La2Pd3Ge in R-3m
functional: r2SCAN
volume per atom: 20.0 Å^3/atom

triclinic As5LaW2 in P-1
functional: r2SCAN+rVV10
computed bandgap energy: 0.00 eV

triclinic BiO4Ru in P1
functional: HSE06
volume per atom: 12.6 Å^3/atom

rhombohedral AlC in R-3m, compare: mixture
functional: BEEF-vdW
formation energy calculated with the BEEF-vdW functional: -0.034 eV atom⁻¹
BEEF-vdW ensemble standard deviation of the formation energy: 0.225 eV atom⁻¹
ensemble spread of the energy of decomposition into competing phases: 29 meV/atom
fraction of the ensemble in which it is lower in energy than the mixture of competing phases: 2 %

NiSi3 in R-3m
functional: r2SCAN
calculated density: 3.77 g cm⁻³
energy relative to competing phases: 55 meV/atom
E_coh per atom: 4.87 eV atom⁻¹
total density of states (TDOS) at E_F: 0.21 per eV per atom

tetragonal I6N4O5Y4Zr4 in P-4m2
functional: r2SCAN+rVV10
bulk modulus: 43 GPa

hexagonal Hf2Ni9Zr in P63/mmc, (10-12) surface, nonmagnetic calculation
functional: r2SCAN
γ_surf: 2.48 J m-2

orthorhombic FeGeNa in Pmmn
functional: r2SCAN
enthalpy of formation: -0.03 eV atom⁻¹

triclinic Cu12O37Si12 in P1
functional: r2SCAN+U
bulk modulus: 88 GPa

monoclinic ordered Cs2Te0.25Se0.75 in Pm
functional: r2SCAN
net magnetization: 0.00 μ_B/atom

orthorhombic Al2Ba2N4Sr in Pna21
functional: r2SCAN
volume per atom: 17.1 Å^3/atom

Si2O3NH in R3m
functional: DD-RSH-CAM
computed minimum direct energy gap less the fundamental gap with the dielectric-dependent range-separated hybrid DD-RSH-CAM: 0.20 eV

monoclinic IrLi5MgNi2O10Sc in C2
functional: r2SCAN
net magnetization: 0.00 μ_B/atom

NiRh4In3 in Im-3m, (110) surface
functional: PBEsol
γ_surf: 1.60 J m-2

orthorhombic Fe3Li5O8 in C222
functional: r2SCAN+U
enthalpy of formation: -1.88 eV atom⁻¹

trigonal CdO3Sr2 in P-3m1
functional: GW (G0W0@HSE06)
computed bandgap energy: 4.49 eV